Crystal	Symmetry	Method	Average of the 12 shortest interatomic distances from the K site [Å]
Ac2 Bi1 K2 Li4 Sb3	Cm, monoclinic	hybrid DFT (HSE06)	3.681